Calculated properties

1. aluminium selenide (No. 9), ε_biax = -1% in the (001) plane: PBEsol+D3(BJ) calculated min. direct gap 1.960 eV; vs lab value: unstrained Al2Se3 (α, monoclinic, Cc): band gap = 3.1 eV